DFT results

Crystal & Space group & Case & Functional & Result \\
\hline
Hf2CGe & R3m & - & r²SCAN+rVV10 & density of states within about 0.2 eV of the Fermi level 0.394 states/eV per atom; mean Fermi velocity 6.127 10⁵ m/s \\
HfSeTe & P3m1, no. 156 & at 1.5 GPa & rMS-RPBEl & density of states within about 0.2 eV of the Fermi level 0.180 states/eV per atom; mean Fermi velocity 3.618 10⁵ m/s \\
PdHf2Si2 & Immm, no. 71 & at 3 GPa & r²SCAN+D3(BJ) & density of states within about 0.2 eV of the Fermi level 0.476 states/eV per atom \\
Pt2BaAs & I-42d, no. 122 & -3% uniaxial strain along [110], other dimensions held & OFR2 & density of states within about 0.2 eV of the Fermi level 0.284 states/eV per atom; uniaxial stress, positive in tension -2.791 GPa \\
SbTeO & I4/mmm & - & r²SCAN+D3(BJ)-ATM & density of states within about 0.2 eV of the Fermi level 0.144 states/eV per atom \\
Ru3LuB & Pm-3m, no. 221 & - & mBEEF & density of states within about 0.2 eV of the Fermi level 1.175 states/eV per atom \\
Mg2Sc2Cu4B & I4/mmm & - & GGA-PBEsol & density of states within about 0.2 eV of the Fermi level 0.549 states/eV per atom \\
Mg6LaZr & P4/mmm & - & r²SCAN-L & density of states within about 0.2 eV of the Fermi level 0.573 states/eV per atom \\
MgLa3Y2 & P4/mmm & - & vdW-DF2 & density of states within about 0.2 eV of the Fermi level 1.581 states/eV per atom \\
Ni3FeAl4 & P4/mmm & - & HSE12s & density of states within about 0.2 eV of the Fermi level 0.264 states/eV per atom; shear modulus (Hill average) 108.4 GPa; Young's modulus (Hill average) 270.3 GPa; elastic constant C11 273.4 GPa; elastic constant C12 153.1 GPa; elastic constant C13 99.98 GPa \\
V3TaGe2C2 & P3m1, no. 156 & - & DFT-LDA & density of states within about 0.2 eV of the Fermi level 0.545 states/eV per atom \\
Ta2W3Nb2 & R-3m & - & optB88-vdW & density of states within about 0.2 eV of the Fermi level 0.840 states/eV per atom \\